First-principles data

[transition-state theory on rev-vdW-DF2//r²SCAN+rVV10] Ru (0001), bare, reaction Ru(EtCp)2 → C14H17Ru* + H* (by C-H scission; Ru(EtCp)2 = bis(ethylcyclopentadienyl)ruthenium) at a full inhibitor layer of butanoic acid (bound by nPrCOOH → C4H7O2* + ½ H2; 6.3 per nm²), 1.57 nm² cell, gas at 10 Pa (remark: not checked against measurements; a structure isn't fully relaxed; from a constrained structure, not a true saddle; the final products' energy is unknown; the inhibitors move aside, over an unknown barrier; with estimated vibrations): log10 of the net rate per site in s⁻¹, ignoring competing reactions (150 °C) = -47.5, log10 of the net rate per site in s⁻¹, ignoring competing reactions (250 °C) = -38.7, log10 of the net rate per site in s⁻¹, ignoring competing reactions (350 °C) = -32.7
[transition-state theory on rev-vdW-DF2//r²SCAN+rVV10] amorphous Al2O3 with 7.2 OH per nm², reaction W(CO)6 → W(CO)5* + CO at a full inhibitor layer of (dimethylamino)trimethylsilane (bound by SiMe3(NMe2) + H* → SiC3H9* + C2H7N; 2.7 per nm²), 1.11 nm² cell, gas at 10 Pa (remark: not checked against measurements; one patch of a glass that a learned potential made; the slab has a lower form; with estimated vibrations): log10 of the net rate per site in s⁻¹, ignoring competing reactions (150 °C) = -32.7, log10 of the net rate per site in s⁻¹, ignoring competing reactions (250 °C) = -26.6, log10 of the net rate per site in s⁻¹, ignoring competing reactions (350 °C) = -22.4
[transition-state theory on r²SCAN+rVV10] amorphous Si3N4 with 4.3 NH2 and 4.3 NH per nm², reaction [CH3O3S]* + Ru(tmm)(CO)3 → [CH3O3S]Ru(tmm)(CO)2* + CO (Ru(tmm)(CO)3 = tricarbonyl(trimethylenemethane)ruthenium) at a full inhibitor layer of methanesulfonic acid (bound by MeSO3H + NH2* → CH3SO3* + NH3; 3.4 per nm²), 1.16 nm² cell, gas at 10 Pa (remark: not checked against measurements; an unconfirmed saddle; its edge-sharing tetrahedra may be unusually reactive; one patch of a glass that a learned potential made; the slab has a lower form; with estimated vibrations): log10 of the net rate per site in s⁻¹, ignoring competing reactions (150 °C) = -16.4, log10 of the net rate per site in s⁻¹, ignoring competing reactions (250 °C) = -13.3, log10 of the net rate per site in s⁻¹, ignoring competing reactions (350 °C) = -11.2
[transition-state theory on r²SCAN+rVV10] TiN (100), bare, reaction [C6H5N]H* + Ru(EtCp)(dmpd) → [C6H5N]Ru(EtCp)* + Hdmpd (Ru(EtCp)(dmpd) = (2,4-dimethylpentadienyl)(ethylcyclopentadienyl)ruthenium) at a full inhibitor layer of aniline (bound by aniline → C6H6N* + ½ H2; 4.5 per nm²), 1.78 nm² cell, gas at 10 Pa (remark: not checked against measurements; from a constrained structure, not a true saddle; its electronic state is in doubt; the final products' energy is unknown; with estimated vibrations): log10 of the net rate per site in s⁻¹, ignoring competing reactions (150 °C) = -80.1, log10 of the net rate per site in s⁻¹, ignoring competing reactions (250 °C) = -65.1, log10 of the net rate per site in s⁻¹, ignoring competing reactions (350 °C) = -54.9
[transition-state theory on r²SCAN+rVV10] bare W(110), reaction HfCp(NMe2)3 → C11H22HfN3* + H* (by C-H scission; HfCp(NMe2)3 = (cyclopentadienyl)tris(dimethylamido)hafnium) at a full inhibitor layer of CF3COOH (bound by CF3COOH → C2OF3* + O* + ½ H2; 3.4 per nm²), 1.48 nm² cell, gas at 10 Pa (remark: not checked against measurements; a product has no bond to the surface, and might desorb; assumes that the H is carried off; the adsorbed precursor is ionized, so this holds only at about one per cell; with estimated vibrations): log10 of the net rate per site in s⁻¹, ignoring competing reactions (150 °C) = 4.1, log10 of the net rate per site in s⁻¹, ignoring competing reactions (250 °C) = 4.1, log10 of the net rate per site in s⁻¹, ignoring competing reactions (350 °C) = 4.0
[transition-state theory on rev-vdW-DF2//r²SCAN+rVV10] methyl-terminated amorphous SiO2 with residual OH (2.8 Si-CH3 and 1.4 OH per nm²), a model of SiOCH, reaction O-H* + Ru(cymene)(chd) → O-Ru(cymene)(chd·H)* (Ru(cymene)(chd) = (1,3-cyclohexadiene)(p-cymene)ruthenium) at a full inhibitor layer of bis(dimethylamino)dimethylsilane (bound by SiMe2(NMe2)2 + H* → SiC4H12N* + C2H7N; 0.7 per nm²), 1.45 nm² cell, gas at 10 Pa (remark: not checked against measurements; from a constrained structure, not a true saddle; one patch of a glass that a learned potential made; the product can fall back, so it assumes a further step that takes 1 s; the slab may have a lower form; with estimated vibrations): log10 of the net rate per site in s⁻¹, ignoring competing reactions (150 °C) = -17.8, log10 of the net rate per site in s⁻¹, ignoring competing reactions (250 °C) = -15.2, log10 of the net rate per site in s⁻¹, ignoring competing reactions (350 °C) = -14.9
[transition-state theory on ωB97M-V//r²SCAN+rVV10] amorphous HfO2 with 6.7 OH per nm², reaction Hf(NMe2)4 → HfC8H24N4(H)* (in which the surface's O-H bond parts, with what it took from the surface in brackets; Hf(NMe2)4 = tetrakis(dimethylamido)hafnium) at a full inhibitor layer of 2,2,6,6-tetramethyl-3,5-heptanedione (enol) (bound by Hthd + OH* → C11H19O2* + H2O; 1.7 per nm²), 1.19 nm² cell, gas at 10 Pa (remark: not checked against measurements; one patch of a glass that a learned potential made; the product can fall back, so it assumes a further step that takes 1 s; with estimated vibrations): log10 of the net rate per site in s⁻¹, ignoring competing reactions (150 °C) = -15.5, log10 of the net rate per site in s⁻¹, ignoring competing reactions (250 °C) = -15.7, log10 of the net rate per site in s⁻¹, ignoring competing reactions (350 °C) = -16.5
[transition-state theory on optB88-vdW//r²SCAN+rVV10] Cu (111), bare, reaction C11H19O2* + H2O → Hthd + OH* at a full inhibitor layer of 2,2,6,6-tetramethyl-3,5-heptanedione (enol) (bound by Hthd → C11H19O2* + ½ H2; 1.3 per nm²), 1.48 nm² cell, gas at 10 Pa (remark: r2SCAN+rVV10 missed its lab check on layers' densities and losses; includes a rearrangement of the surface): log10 of the net rate per site in s⁻¹, ignoring competing reactions (150 °C) = -2.4, log10 of the net rate per site in s⁻¹, ignoring competing reactions (250 °C) = -0.9, log10 of the net rate per site in s⁻¹, ignoring competing reactions (350 °C) = 0.1, log10 of the net rate per site in s⁻¹, ignoring competing reactions (450 °C) = 0.9
[transition-state theory on HSE06-D3(BJ)//r²SCAN+rVV10] OH-terminated a-MoO3 (4.1 OH/nm²) as a model for molybdenum native oxide, reaction HfCp2Me2 → HfC12H16* (in which its Hf-C bond parts; HfCp2Me2 = bis(cyclopentadienyl)dimethylhafnium), 1.46 nm² cell, gas at 10 Pa (remark: r2SCAN+rVV10 missed its lab check on sticking probabilities; a spin crossing wasn't calculated; an upper limit; no saddle was found; one patch of a glass that a learned potential made): log10 of the net rate per site in s⁻¹, ignoring competing reactions (150 °C) = 4.1, log10 of the net rate per site in s⁻¹, ignoring competing reactions (250 °C) = 4.1, log10 of the net rate per site in s⁻¹, ignoring competing reactions (350 °C) = 4.1, log10 of the net rate per site in s⁻¹, ignoring competing reactions (450 °C) = 4.0
[transition-state theory on r²SCAN+rVV10] Mo (110), bare, reaction MoO2Cl2 → MoO2Cl* + Cl* at a full inhibitor layer of 3-hexyne (bound by hexyne → C6H9* + ½ H2; 3.3 per nm²), less one molecule per cell,, 1.54 nm² cell, gas at 10 Pa (remark: not checked against measurements; an unconfirmed saddle; other bonds change too; the product can fall back, so it assumes a further step that takes 1 s; with estimated vibrations): log10 of the net rate per site in s⁻¹, ignoring competing reactions (250 °C) = 1.2, log10 of the net rate per site in s⁻¹, ignoring competing reactions (400 °C) = 0.9, log10 of the net rate per site in s⁻¹, ignoring competing reactions (550 °C) = 0.8